[LAK on r2SCAN geometries] amorphous indium gallium zinc oxide with an atomic ratio of In:Ga:Zn = 2:3:1, Zn atom (neighbours O at 1.99, 2.04, 2.08, 2.10 and 2.11 Å; H at 1.85 Å; nearest metal Ga at 2.98 Å; 1.85 Å from the defect) at interstitial H (charge 0; as H on metal; nearest metals Zn at 1.9 Å, Zn at 1.9 Å, In at 2.8 Å, In at 3.0 Å and Ga at 3.2 Å) (remark: a learned potential made the glass; this form is never the stable one in HSE06): integrated s spin density within the atom's PAW sphere = -0.010 electrons, p component of the local spin magnetization in the PAW sphere = -0.005 electrons, atomic d spin population ρ_d within the PAW radius = 0.083 electrons
[HSE06 on r2SCAN+rVV10 geometries] a vacancy of N at the 180° domain wall on (21-30) in wurtzite GaN, an IDB* with a kink every 2½ cells, whose step moves those kinks, charge +3, one defect per 87 Å² of wall (remark: not checked against measurements; one structure has almost no gap; an electronic state is unsure; uncorrected for its images' field, which can attract the wall): activation energy for the domain wall to step through the defect (easier direction) = 0.476 eV, domain-wall step barrier through the defect, harder direction = 0.491 eV, overall barrier to wall passage through the defect, lower-barrier direction = 2.329 eV, overall activation energy for the domain wall to cross the defect, harder direction = 2.731 eV
[HSE06 on r2SCAN geometries] amorphous indium gallium zinc oxide with an atomic ratio of In:Ga:Zn = 2:1:1, O atom (neighbours Zn at 1.98 Å (which has 5 O), In at 2.07 Å (6 O), In at 2.08 Å (4 O); 2.6 Å from the defect) at an O vacancy holding one H (charge 0; as H on metal; the missing O was bonded to 3 In and 1 Zn; nearest metals Ga at 1.7 Å, In at 1.8 Å, In at 2.3 Å, Zn at 2.9 Å and In at 3.6 Å) (remark: not checked against measurements; a learned potential made the glass; this form is never the stable one in HSE06): contact hyperfine parameter for O-17 = -50.7 MHz, smallest-magnitude principal value of the ¹⁷O hyperfine tensor = -38.1 MHz, intermediate-magnitude principal component of the oxygen-17 hyperfine interaction = -38.6 MHz, ¹⁷O hyperfine coupling A_zz (largest-magnitude principal value) = -75.4 MHz
[r2SCAN+rVV10] single Ar atom on a pristine freestanding 1H-WS2 monolayer (remark: r2SCAN+rVV10 missed its lab check on the few such cases measured): potential energy at the permeation saddle point relative to infinite gas–sheet separation = 14.49 eV, energy of physisorption (negative if energetically favourable) = -0.093 eV, penetration barrier relative to the physisorption minimum = 14.58 eV
[transition-state theory on HSE06-D3(BJ)//r2SCAN+rVV10] α-cristobalite SiO2(101) surface with 4.9 single silanols/nm², etch step (*O)3SiCl + HF(g) → (*O)2SiClF + *OH (HF breaking the Si-O back bond), 1.63 nm² surface cell (remark: r2SCAN+rVV10 missed its lab check on barriers): log10 of the forward rate per vacant site (s⁻¹) from the gas at a reactant partial pressure of 1 Torr and 25 °C = -15.1, log10 of the forward rate per vacant site (s⁻¹) from the gas at a reactant partial pressure of 1 Torr and 250 °C = -7.6, log10 of the forward rate per vacant site (s⁻¹) from the gas at a reactant partial pressure of 1 Torr and 600 °C = -3.6, decadic logarithm of the barrier-crossing rate constant in s⁻¹ from the adsorbed state at 25 °C = -14.4, decadic logarithm of the barrier-crossing rate constant in s⁻¹ from the adsorbed state at 250 °C = -2.9, decadic logarithm of the barrier-crossing rate constant in s⁻¹ from the adsorbed state at 600 °C = 3.1
[LAK on r2SCAN geometries] amorphous indium-gallium oxide (1:2 In:Ga), O atom (bonded to 2 In and 1 Ga; 3.79 Å from the defect) at interstitial H (charge +1; as a hydroxyl; nearest metals Ga at 2.3 Å, In at 2.5 Å, In at 2.5 Å, Ga at 2.7 Å and Ga at 2.9 Å) (remark: such values missed their lab check; a learned potential made the glass): ¹⁷O QCC (C_Q) = 5.55 MHz
[rev-vdW-DF2] Ge(100)-(2×1):H,OH (one of each per dimer, OH at the same end of every dimer in a row), band of the skeletal bend at Mo bonded to Cl and three O (mixed with the skeletal bend at Ge bonded to three Ge and O; the lower in wavenumber of 2 such; one mode per cell) at the reacting site after the step O-H* + MoO2Cl2 → O-MoO2Cl* + HCl, cell area 1.3 nm² (remark: not checked against measurements; the product may have lower forms): out-of-plane IR intensity per cell = 0.0 km/mol
[transition-state theory on RPBE//r2SCAN+rVV10] clean amorphous InGaZnO4 surface, etch step *In + *OH + HF(g) → *In-F + H2O(g) (HF turning OH into H2O, with its F going to In; once the site has reacted with 1 HF), 1.16 nm² surface cell (remark: not checked against measurements; one patch of a glass that a learned potential made; the products lie above the transition state): base-10 logarithm of the forward rate per unoccupied site in s⁻¹, from the gas at 1 Torr, 25 °C = 0.7, base-10 logarithm of the forward rate per unoccupied site in s⁻¹, from the gas at 1 Torr, 250 °C = 1.3, base-10 logarithm of the forward rate per unoccupied site in s⁻¹, from the gas at 1 Torr, 600 °C = 1.7, common logarithm of the elementary-step rate constant in s⁻¹ at 25 °C, referenced to the adsorbed state = 8.2
[HSE06+D3(BJ)] terminal O atom attached to only one Hf near the a-HfO2/monolayer WS2 heterointerface, z = 2.0 Å into amorphous HfO2, with z = 0 at interface 1 (remark: one site in one model; this method missed its lab check): isotropic 17O hyperfine splitting constant of the atom bearing the most spin density, in the 0 charge state = -49.7 MHz
[r2SCAN ΔSCF on r2SCAN+rVV10 geometries] O(2×2)/Ru(0001) surface with hcp-site O at 1/4 ML coverage, N atom (bonded to 2 N, and to 2 Ru of the surface) of intact adsorbed benzotriazole, θ = 0.99 nm⁻² (remark: its lab check passed, but had no case like this): N 1s binding energy (referenced to the Fermi level, calibrated to one measured line) = 400.41 eV
[r2SCAN+rVV10] (010)-oriented 180° domain boundary in polar orthorhombic Hf0.5Zr0.5O2, space group Pca2_1, with the tetragonal pattern kept and the polar layers shifted by half a cell, cations ordered in planes that alternate along c, at -3% biaxial strain across the polar axis (remark: not checked against measurements): domain wall energy per unit area = 404.8 mJ/m², E_b for whole-wall migration by one step, oxygen staying within its cation tetrahedron = 62.2 mJ/m², critical field for rigid domain-wall motion at 0 K with oxygen remaining in its cation tetrahedron = 3.3 MV/cm, polarization change across the domain wall, O staying in its cation tetrahedron = 127.5 μC/cm2, expansion perpendicular to the domain wall = 10 pm
[ωB97M-V/SMD//B3LYP-D4 with no outer waters and a literature proton hydration energy] aqueous equilibrium [Cu(C3H2O4)(H2O)2]⁻ ⇌ [Cu(C3H2O4)(OH)]²⁻ + H2O + H⁺, ligand, in any protonation state: malonate (remark: this method missed its lab check; the method's mean absolute error on like measurements is 4.1 log units): pK_a at 25 °C = 8.8, Δ_rG° at 25 °C = 50.4 kJ mol⁻¹
[r2SCAN] F at the coincidence interface of Mo(110) with Ti-terminated TiN(111), one solute atom per 0.98 nm², matched at 14:13 surface cells, rotated by 0.8°, TiN strained by 0.2% and -2.7% (remark: this method missed its lab check; an idealized interface, with no sites tried inside the TiN): ΔW_sep per solute atom (Rice-Wang), solute on the Mo fracture surface, negative for embrittlement = -2.25 eV, Δ(2γ_int), solute on the Mo fracture surface = -0.37 J/m2
[rev-vdW-DF2//r2SCAN+rVV10] otherwise uncovered silicon (001) surface with 2×1 periodicity, reaction GeH2* → GeH* + H* (decomposition of an adsorbed fragment; the group's H moves to a surface Si atom that is bonded to its site) bridging neighbouring atoms of two dimers in one row (Si and Si), 2.36 nm² surface cell (remark: not checked against measurements; a state with two lone dangling bonds may have a lower, spin-polarized form): energy change of the reaction = -0.30 eV
[rev-vdW-DF2] layer of adsorbed SiH3 on Si-terminated C49 TiSi2(021) (lattice parameters a < c < b), surface cell area 1.36 nm² (remark: the surface itself rearranges; at best metastable in rev-vdW-DF2): work function Φ at 11.1 nm⁻² = 4.82 eV, Δq_Bader per adsorbate (mean, negative for electron gain) at 11.1 nm⁻² = -0.11 e
[r2SCAN] B1-phase Al0.75Sc0.25N with Ga occupying 25% of cation sites, 0 GPa, Al24Sc12Ga12N48 quasirandom supercell, single configuration: cell parameter a = 4.217 Å
[r2SCAN+rVV10] amorphous Al2O3 with 7.2 OH per nm², reaction C5HF6O2* + H2 → Hhfac + H* at a full inhibitor layer of hexafluoroacetylacetone (enol) (bound by Hhfac + OH* → C5HO2F6* + H2O; 2.7 per nm²), 1.11 nm² cell (remark: one patch of a glass that a learned potential made; the slab has a lower form): Bader charge of the reacting Al atom at the transition state = 2.56 e, Bader charge of the reacting O atom at the transition state = -1.17 e
[HSE06] cubic indium oxide, Pt_In center, global-minimum configuration found for each charge state (remark: not checked against measurements): lowest eigenvalue of the elastic dipole tensor in charge state +1, with the Fermi level at the VBM (positive for lattice expansion) = -6.3 eV, P_2 (principal elastic dipole components ordered P_1 ≤ P_2 ≤ P_3, positive = expansive), q = +1, E_F = E_VBM = -6.3 eV, most positive principal value of the elastic dipole tensor for charge state +1, Fermi level pinned at the VBM (positive for an expansive defect) = -5.7 eV
[LDA] wz-ZnO:Li,Ga with 4.17% Li and 4.17% Ga as percentages of all cation sites, 0 GPa, Zn44Li2Ga2O48 quasirandom supercell, single configuration (remark: not checked against measurements): basal-plane static dielectric constant at fixed strain = 9.22, ε_33^S (static) = 9.99
[ωB97M-V//ωB97X-D3(BJ)] gaseous Sn(NCO)4, name: tetrakis(isocyanato)tin: rms radius of the added electron's orbital at the anion equilibrium geometry = 2.2 Å
[rev-vdW-DF2] WH adsorbed on W(110) (remark: this method missed its lab check): formation energy from bulk W and gaseous H2 = 0.82 eV
[scalar-relativistic CCSD(T)] system of two uncharged Ir atoms in free space, lowest electronic state found, relative to the separated-atom limit (remark: not checked against measurements): interatomic potential energy U(r) at r = 0.45 Å = 7772.6 eV, interatomic potential energy U(r) at r = 0.5 Å = 5429.9 eV, interatomic potential energy U(r) at r = 1 Å = 309.2 eV
[HSE06-D3(BJ)//r2SCAN+rVV10] clean (010)-oriented β-Ga2O3 slab, reaction Ga* + 3 HCl(g) + 2 PMe3(g) → Ga vacancy holding 3 H + GaCl3(PMe3)2(g) at a top Ga atom (originally bonded to 3 O), 1.37 nm² surface cell (remark: not checked against measurements; the surface is metastable, as it has a lower form): total reaction energy per atom removed = -6.43 eV
[TASK] oxygen vacancy near the a-Al2O3/a-InGa3Zn2O8 interface, layer: amorphous Al2O3, distance from interface 1: 4.2 Å, bonded atoms: 4 Al (remark: one site in one model; one charge is only metastable; a lower structure may be missing; the same calculation in HSE06 missed its lab check): (+2/+1) charge transition level above the VBM of amorphous InGa3Zn2O8 = 3.58 eV, (+2/0) charge transition level above the VBM of amorphous InGa3Zn2O8 = 3.11 eV
[r2SCAN on r2SCAN+rVV10 geometries] vanadium-doped 2H-WS2 (P63/mmc) at a doping level of 7.7×10²⁰ atoms/cm³ (4.17% W-site substitution), layered bulk crystal, periodic neutral dopants, pristine r2SCAN+rVV10 cell, no SOC (remark: not checked against measurements): number of mobile holes per impurity atom = 1
[ωB97M-V//r2SCAN+rVV10] F-covered amorphous HfO2 (6.7 F atoms/nm²), reaction Hf* + 4 F* + 4 SiBr4(g) → Hf vacancy + HfBr4(g) + 4 SiFBr3(g) at a top Hf atom (originally bonded to 5 F and 1 O), 1.19 nm² surface cell (remark: r2SCAN+rVV10 missed its lab check on which materials etch; one patch of a glass that a learned potential made; the surface is metastable, as it has a lower form): total reaction energy per atom removed = 3.12 eV
[scalar-relativistic r2SCAN] an isolated pair of neutral Xe atoms, lowest electronic state found, the interaction energy over the bare nuclei's repulsion (remark: this method missed its lab check on noble gases' repulsion below 80 eV): screening function χ at an internuclear separation of 2.4 Å = 0.000337, screening function χ at an internuclear separation of 2.6 Å = 0.000209, screening function χ at an internuclear separation of 2.8 Å = 0.000126, screening function χ at an internuclear separation of 3 Å = 7.38e-05, screening function χ at an internuclear separation of 3.25 Å = 3.59e-05, screening function χ at an internuclear separation of 3.5 Å = 1.62e-05
[rev-vdW-DF2//PBE0-D3(BJ)] the gas-phase reaction MoO2Br → MoO2 + Br (remark: not checked against measurements): reaction enthalpy at 298 K = 390.6 kJ mol⁻¹
[r2SCAN+rVV10] a-Si3N4 with 4.3 NH2/nm² and 4.3 NH/nm², reaction WF6 → WF5* + F* at a full inhibitor layer of acetic acid (bound by AcOH + NH2* → C2H3O2* + NH3; 4.3 per nm²), 1.16 nm² supercell (remark: one patch of a glass that a learned potential made; the slab has a lower form): Bader charge of the reacting Si atom at the transition state = 3.20 e, Bader charge of the reacting N atom at the transition state = -1.88 e, Bader charge of the reacting W atom at the transition state = 3.47 e, Bader charge of the reacting F atom at the transition state = -0.63 e
[ωB97M-V//r2SCAN+rVV10] amorphous AlF3, reaction Al(acac)2* + F* + Sn(acac)2(g) → Al(acac)3* + SnF(acac)(g) at a top Al atom (originally bonded to 5 F), 1.39 nm² cell (remark: not checked against measurements; a state may be metastable; crowded by its periodic images; one site of one small amorphous model): reaction energy for uptake of the ligand = 0.53 eV
[rev-vdW-DF2 on r2SCAN+rVV10 geometries] amorphous SiO2 (OH/Si = 1/6, modeled as Si36O75H6), reaction Si-O + H2 → Si-H + H-O of one molecule with one Si-O bond, at the bond site of the lowest-energy saddle point identified (remark: barely checked against measurements; the glass is a bond-switching model; probably about 0.2 eV too low, to judge by coupled cluster on molecules): energy barrier relative to the most stable pre-reaction complex at the bond = 2.16 eV
[r2SCAN+rVV10] TiO2 in the rutile structure with Lu on 1 of the Ti sites and H on 1 of the interstitial sites in 8 formula units, energetically most favorable arrangement found, stress-free (P1), referred to the ideal rutile cell with a ≤ b (remark: this method missed its lab check; undoped rutile TiO2 comes out much too soft): polar soft-mode frequency ω_SM along a = 171 1/cm, frequency of the soft mode polarized along b = 171 1/cm, wavenumber of the soft transverse optical phonon polarised along c = 101 1/cm, soft-mode share of the a-axis lattice permittivity = 0.63, proportion of the ionic dielectric response along b arising from the soft phonon = 0.60, soft-mode fraction of the ionic dielectric constant along c = 0.20